DFT results

- amorphous indium gallium zinc oxide with an atomic ratio of In:Ga:Zn = 1:2:1, O atom (bonded to 1 Ga and 2 Zn; 2.96 Å from the defect) at interstitial H (charge +1; as a hydroxyl; nearest metals Ga at 2.4 Å, Ga at 2.5 Å, In at 2.6 Å, Ga at 2.7 Å and In at 3.0 Å): HSE06 on r²SCAN geometries (remark: such values missed their lab check; a learned potential made the glass) C_Q(¹⁷O) 4.63 MHz
- a-GaZnO (Ga:Zn = 1:5), O atom (bonded to 4 Zn; to 5 Zn without the defect; 1.98 Å from the defect) at an O vacancy (charge +2; the missing O was bonded to 4 Zn; nearest metals Zn at 2.0 Å, Zn at 2.2 Å, Zn at 2.6 Å, Zn at 2.9 Å and Zn at 3.3 Å): r2SCAN (remark: such values missed their lab check; a learned potential made the glass) C_Q(¹⁷O) 2.06 MHz, quadrupole asymmetry parameter η 0.83
- a-InZnO (In:Zn = 1:1), O atom (bonded to 3 In and 1 Zn at 1.98 to 2.24 Å), defect-free, quenched sample 6: r2SCAN (remark: such values missed their lab check; a learned potential made the glass) C_Q(¹⁷O) 2.46 MHz, quadrupole asymmetry parameter η 0.83
- a-GaZnO (Ga:Zn = 1:2), O atom (bonded to 4 Zn; 2.96 Å from the defect) at an O vacancy (charge +2; the missing O was bonded to 4 Zn; nearest metals Zn at 1.9 Å, Zn at 2.1 Å, Zn at 2.4 Å, Zn at 3.0 Å and Zn at 3.3 Å): r2SCAN (remark: such values missed their lab check; a learned potential made the glass; the sign means little, as η is near 1) C_Q(¹⁷O) 0.78 MHz, quadrupole asymmetry parameter η 1
- a-InZnO (In:Zn = 1:3), O atom (bonded to 1 In and 2 Zn; 2.99 Å from the defect) at an O vacancy with one H 3.0 Å away (charge -1; as H on metal; the missing O was bonded to 1 In and 3 Zn; the metals nearest to the vacant site are Zn at 1.4 Å, Zn at 1.5 Å, In at 2.1 Å, Zn at 2.5 Å and Zn at 3.2 Å): LAK on r²SCAN geometries (remark: such values missed their lab check; a learned potential made the glass; it may ionize in a larger cell; metals trap two of the electrons, and in HSE06 such forms are almost never as stable as charge +1) C_Q(¹⁷O) 3.15 MHz
- a-InZnO (In:Zn = 1:2), O atom (bonded to 2 In and 2 Zn; 3.20 Å from the defect) at interstitial H (charge -1; as a hydroxyl; nearest metals In at 2.4 Å, Zn at 2.5 Å, Zn at 2.5 Å, In at 2.6 Å and Zn at 3.4 Å): r2SCAN (remark: such values missed their lab check; a learned potential made the glass; it may ionize in a larger cell; metals trap two of the electrons, and in HSE06 such forms are almost never as stable as charge +1) C_Q(¹⁷O) -2.52 MHz, quadrupole asymmetry parameter η 0.33
- amorphous Ga-Zn oxide (Ga:Zn = 2:1), O atom (bonded to 2 Ga and 1 Zn; 2.76 Å from the defect) at interstitial H (charge +1; as a hydroxyl; nearest metals Ga at 2.3 Å, Ga at 2.5 Å, Ga at 2.5 Å, Ga at 2.7 Å and Zn at 2.8 Å): r2SCAN (remark: such values missed their lab check; a learned potential made the glass; includes a lasting rearrangement of the glass) C_Q(¹⁷O) 5.19 MHz, quadrupole asymmetry parameter η 0.82
- amorphous indium gallium zinc oxide with an atomic ratio of In:Ga:Zn = 1:3:6, O atom (bonded to 1 In and 3 Zn; 2.89 Å from the defect) at an O vacancy holding one H (charge +1; as H on metal; the missing O was bonded to 4 Zn; nearest metals Zn at 1.8 Å, Zn at 2.1 Å, Zn at 2.7 Å, Zn at 2.8 Å and Ga at 3.5 Å): HSE06 on r²SCAN geometries (remark: such values missed their lab check; a learned potential made the glass) C_Q(¹⁷O) -1.37 MHz
- amorphous In-Ga-Zn oxide (In:Ga:Zn = 1:4:1), O atom (neighbours Ga at 1.86 Å (which has 4 O), Ga at 1.89 Å (4 O), Ga at 2.06 Å (4 O); H at 2.28 Å; 2.28 Å from the defect) at interstitial H (charge -1; as H on metal; nearest metals Ga at 1.7 Å, Ga at 1.8 Å, Ga at 2.6 Å, Zn at 2.7 Å and In at 3.1 Å): r2SCAN (remark: such values missed their lab check; a learned potential made the glass; usually not the lowest form at this charge) C_Q(¹⁷O) 5.42 MHz, quadrupole asymmetry parameter η 0.33
- a-GaZnO (Ga:Zn = 5:1), O atom (bonded to 2 Ga and 1 Zn; 2.98 Å from the defect) at interstitial H (charge -1; as a hydroxyl; nearest metals Ga at 2.3 Å, Ga at 2.3 Å, Zn at 3.0 Å, Ga at 3.0 Å and Ga at 3.1 Å): HSE06 on r²SCAN geometries (remark: such values missed their lab check; a learned potential made the glass; the structure isn't a minimum in HSE06; metals trap two of the electrons) C_Q(¹⁷O) 6.01 MHz
- amorphous In-Ga oxide (In:Ga = 1:2), O atom (bonded to 1 In and 2 Ga; 2.67 Å from the defect) at an O vacancy holding one H (charge -1; as H on metal; the missing O was bonded to 3 Ga; nearest metals Ga at 1.6 Å, Ga at 2.1 Å, Ga at 2.9 Å, In at 3.1 Å and In at 3.4 Å): HSE06 on r²SCAN geometries (remark: such values missed their lab check; a learned potential made the glass; metals trap two of the electrons, and in HSE06 such forms are almost never as stable as charge +1; includes a lasting rearrangement of the glass) C_Q(¹⁷O) 5.27 MHz
- a-InZnO (In:Zn = 2:1), O atom (of a hydroxyl; neighbours Zn at 2.03 Å (which has 4 O), In at 2.17 Å (6 O), In at 2.40 Å (6 O); H at 1.000 Å; 1.0 Å from the defect) at two interstitial H from a split H2 (charge 0; as one H on metal and a hydroxyl; the metals nearest to either H are Zn at 1.6 Å, Zn at 2.4 Å, In at 2.5 Å, Zn at 2.6 Å and In at 2.7 Å): r2SCAN (remark: such values missed their lab check; a learned potential made the glass) C_Q(¹⁷O) -4.10 MHz, quadrupole asymmetry parameter η 0.72
- amorphous indium gallium zinc oxide with an atomic ratio of In:Ga:Zn = 2:1:2, O atom (bonded to 2 In, 1 Ga and 1 Zn; 2.88 Å from the defect) at an O vacancy (charge +2; the missing O was bonded to 2 In, 1 Ga and 1 Zn; nearest metals Ga at 1.6 Å, Zn at 1.9 Å, In at 2.5 Å, In at 2.7 Å and In at 3.3 Å): LAK on r²SCAN geometries (remark: such values missed their lab check; a learned potential made the glass; includes a lasting rearrangement of the glass) C_Q(¹⁷O) -3.05 MHz
- amorphous indium gallium zinc oxide with an atomic ratio of In:Ga:Zn = 10:1:1, O atom (bonded to 4 In; 2.89 Å from the defect) at an O vacancy (charge 0; the missing O was bonded to 2 In and 1 Ga; nearest metals Ga at 1.5 Å, In at 1.6 Å, In at 2.3 Å, In at 3.2 Å and In at 3.5 Å): r2SCAN (remark: such values missed their lab check; a learned potential made the glass) C_Q(¹⁷O) -1.99 MHz, quadrupole asymmetry parameter η 0.88
- amorphous In-Ga oxide (In:Ga = 2:1), O atom (bonded to 2 In and 1 Ga; 3.98 Å from the defect) at an O vacancy holding one H (charge +1; as H on metal; the missing O was bonded to 2 In and 2 Ga; nearest metals Ga at 1.8 Å, Ga at 2.6 Å, In at 2.7 Å, Ga at 3.5 Å and Ga at 3.5 Å): LAK on r²SCAN geometries (remark: such values missed their lab check; a learned potential made the glass; includes a lasting rearrangement of the glass) C_Q(¹⁷O) 4.55 MHz
- a-InZnO (In:Zn = 5:1), O atom (bonded to 3 In; 3.84 Å from the defect) at an O vacancy holding one H (charge +1; as H on metal; the missing O was bonded to 4 In; nearest metals In at 2.0 Å, In at 2.4 Å, In at 2.4 Å, In at 2.9 Å and In at 3.4 Å): LAK on r²SCAN geometries (remark: such values missed their lab check; a learned potential made the glass) C_Q(¹⁷O) 4.60 MHz
- amorphous indium gallium zinc oxide with an atomic ratio of In:Ga:Zn = 1:1:2, O atom (bonded to 1 Ga and 3 Zn; 2.54 Å from the defect) at an O vacancy with one H 3.4 Å away (charge -1; as H on metal; the missing O was bonded to 1 Ga and 3 Zn; the metals nearest to the vacant site are Zn at 1.5 Å, Ga at 1.6 Å, Zn at 2.8 Å, Zn at 3.3 Å and Zn at 3.4 Å): LAK on r²SCAN geometries (remark: such values missed their lab check; a learned potential made the glass; metals trap two of the electrons, and in HSE06 such forms are almost never as stable as charge +1) C_Q(¹⁷O) 2.08 MHz
- amorphous indium gallium zinc oxide with an atomic ratio of In:Ga:Zn = 4:1:1, O atom (bonded to 4 In; 3.30 Å from the defect) at an O vacancy (charge +2; the missing O was bonded to 3 In and 2 Zn; nearest metals In at 2.3 Å, Zn at 2.5 Å, In at 2.5 Å, Zn at 2.5 Å and In at 2.6 Å): LAK on r²SCAN geometries (remark: such values missed their lab check; a learned potential made the glass; includes a lasting rearrangement of the glass) C_Q(¹⁷O) -2.01 MHz
- a-InGaO (In:Ga = 3:1), O atom (bonded to 2 In and 1 Ga; 3.50 Å from the defect) at interstitial H (charge -1; as a hydroxyl; nearest metals In at 2.6 Å, In at 2.6 Å, In at 3.0 Å, In at 3.0 Å and Ga at 3.2 Å): LAK on r²SCAN geometries (remark: such values missed their lab check; a learned potential made the glass; it may ionize in a larger cell; metals trap two of the electrons, and in HSE06 such forms are almost never as stable as charge +1; includes a lasting rearrangement of the glass) C_Q(¹⁷O) 3.73 MHz
- amorphous In-Ga-Zn oxide (In:Ga:Zn = 1:3:2), O atom (bonded to 2 Ga and 2 Zn; 3.05 Å from the defect) at an O vacancy (charge 0; the missing O was bonded to 2 Ga and 1 Zn; nearest metals Ga at 1.5 Å, Ga at 1.6 Å, Zn at 1.9 Å, Ga at 3.5 Å and Zn at 3.5 Å): LAK on r²SCAN geometries (remark: such values missed their lab check; a learned potential made the glass) C_Q(¹⁷O) -2.80 MHz
- amorphous indium gallium zinc oxide with an atomic ratio of In:Ga:Zn = 3:2:1, O atom (bonded to 1 Ga and 2 Zn; 2.84 Å from the defect) at interstitial H (charge -1; as H on metal; nearest metals Ga at 1.6 Å, Zn at 1.8 Å, Ga at 2.9 Å, Ga at 3.2 Å and In at 3.4 Å): HSE06 on r²SCAN geometries (remark: such values missed their lab check; a learned potential made the glass; usually not the lowest form at this charge) C_Q(¹⁷O) 5.18 MHz
- amorphous indium gallium zinc oxide with an atomic ratio of In:Ga:Zn = 2:1:1, O atom (bonded to 2 In and 2 Zn; 2.68 Å from the defect) at an O vacancy (charge 0; the missing O was bonded to 2 In, 1 Ga and 1 Zn; nearest metals Ga at 2.2 Å, Zn at 2.2 Å, In at 2.3 Å, In at 2.6 Å and In at 3.0 Å): LAK on r²SCAN geometries (remark: such values missed their lab check; a learned potential made the glass; includes a lasting rearrangement of the glass) C_Q(¹⁷O) 2.22 MHz
- a-GaZnO (Ga:Zn = 1:1), O atom (bonded to 1 Ga and 3 Zn; to 1 Ga and 2 Zn without the defect; 3.16 Å from the defect) at interstitial H (charge -1; as H on metal; nearest metals Zn at 1.6 Å, Zn at 1.6 Å, Ga at 2.7 Å, Ga at 3.0 Å and Ga at 3.4 Å): LAK on r²SCAN geometries (remark: such values missed their lab check; a learned potential made the glass; usually not the lowest form at this charge; includes a lasting rearrangement of the glass) C_Q(¹⁷O) 3.24 MHz
- amorphous indium gallium zinc oxide with an atomic ratio of In:Ga:Zn = 5:1:3, O atom (bonded to 3 In and 1 Zn; 3.20 Å from the defect) at interstitial H (charge -1; as H on metal; nearest metals In at 2.0 Å, In at 2.0 Å, Zn at 2.6 Å, Zn at 3.0 Å and Ga at 3.2 Å): r2SCAN (remark: such values missed their lab check; a learned potential made the glass; usually not the lowest form at this charge) C_Q(¹⁷O) -1.44 MHz, quadrupole asymmetry parameter η 0.69
- amorphous indium gallium zinc oxide with an atomic ratio of In:Ga:Zn = 2:3:1, O atom (bonded to 3 Ga at 1.81 to 2.11 Å), defect-free, quenched sample 7: r2SCAN (remark: such values missed their lab check; a learned potential made the glass) C_Q(¹⁷O) 5.38 MHz, quadrupole asymmetry parameter η 0.30
- amorphous indium gallium zinc oxide with an atomic ratio of In:Ga:Zn = 5:1:6, O atom (bonded to 2 In and 1 Zn at 1.97 to 2.06 Å), defect-free, quenched sample 7: r2SCAN (remark: such values missed their lab check; a learned potential made the glass) C_Q(¹⁷O) 6.32 MHz, quadrupole asymmetry parameter η 0.27
- amorphous In-Ga-Zn oxide (In:Ga:Zn = 1:1:4), O atom (bonded to 4 Zn; 2.74 Å from the defect) at an O vacancy with one H 2.9 Å away (charge -1; as H on metal; the missing O was bonded to 4 Zn; the metals nearest to the vacant site are Zn at 1.1 Å, Zn at 1.6 Å, Zn at 2.2 Å, Zn at 3.2 Å and Zn at 3.3 Å): r2SCAN (remark: such values missed their lab check; a learned potential made the glass; metals trap two of the electrons, and in HSE06 such forms are almost never as stable as charge +1; includes a lasting rearrangement of the glass) C_Q(¹⁷O) 3.31 MHz, quadrupole asymmetry parameter η 0.53
- amorphous In-Ga oxide (In:Ga = 1:5), O atom (bonded to 2 In and 1 Ga; 2.29 Å from the defect) at interstitial H (charge -1; as H on metal; nearest metals In at 1.8 Å, In at 2.0 Å, Ga at 2.8 Å, Ga at 2.8 Å and In at 3.2 Å): HSE06 on r²SCAN geometries (remark: such values missed their lab check; a learned potential made the glass; usually not the lowest form at this charge; includes a lasting rearrangement of the glass) C_Q(¹⁷O) 6.23 MHz
- a-InZnO (In:Zn = 1:5), O atom (bonded to 1 In and 2 Zn; to 1 In and 3 Zn without the defect; 3.17 Å from the defect) at interstitial H (charge -1; as H on metal; nearest metals Zn at 1.7 Å, Zn at 1.7 Å, Zn at 1.9 Å, Zn at 3.1 Å and Zn at 3.2 Å): LAK on r²SCAN geometries (remark: such values missed their lab check; a learned potential made the glass; usually not the lowest form at this charge) C_Q(¹⁷O) 1.34 MHz
- a-InGaZnO₄, O atom (bonded to 2 In, 1 Ga and 1 Zn; 2.50 Å from the defect) at an O vacancy (charge +2; the missing O was bonded to 1 In, 1 Ga and 2 Zn; nearest metals Zn at 2.2 Å, Zn at 2.4 Å, Ga at 2.5 Å, In at 2.6 Å and Ga at 3.5 Å): HSE06 on r²SCAN geometries (remark: such values missed their lab check; a learned potential made the glass) C_Q(¹⁷O) 3.72 MHz
- amorphous Ga2O3, O atom (bonded to 3 Ga; 2.68 Å from the defect) at interstitial H (charge -1; as a hydroxyl; nearest metals Ga at 2.4 Å, Ga at 2.4 Å, Ga at 2.6 Å, Ga at 2.6 Å and Ga at 2.6 Å): r2SCAN (remark: such values missed their lab check; a learned potential made the glass; metals trap two of the electrons; includes a lasting rearrangement of the glass) C_Q(¹⁷O) 5.07 MHz, quadrupole asymmetry parameter η 0.70
- amorphous In-Ga-Zn oxide (In:Ga:Zn = 2:1:3), O atom (bonded to 2 Ga and 1 Zn at 1.84 to 1.97 Å), defect-free, quenched sample 4: HSE06 on r²SCAN geometries (remark: such values missed their lab check; a learned potential made the glass) C_Q(¹⁷O) 4.93 MHz